Calculated properties

GGA-PBEsol predicts that vanadium incorporated on the molybdenum sublattice in ordered Ta$_{0.5}$Nb$_{0.5}$MoAl$_{6}$ [Pmmm, orthorhombic] (1 in every 4 substituted) (remark: doubtful: the cells may differ in a second way, such as a distortion that only some of them made, so their differences needn't come from the stated change) has a density of states within about 0.4 eV of the Fermi energy of 0.341 states/eV per atom.
GGA-PBE predicts that RuPd$_{2}$Bi$_{3}$ [R$\bar{3}$c, rhombohedral] has a density of states within about 0.4 eV of the Fermi energy of 0.611 states/eV per atom.
r²SCAN predicts that scandium incorporated on the hafnium sublattice in ordered Hf$_{0.5}$Ti$_{0.5}$Si$_{2}$ [P$\bar{1}$, triclinic] (1 in every 6 substituted) has a density of states within about 0.4 eV of the Fermi energy of 0.237 states/eV per atom.
GGA-PBE gives Mg substituting for Bi in La4Bi3 [I-43d] (16.7% Mg) a density of states within about 0.4 eV of the Fermi energy of 1.103 states/eV per atom.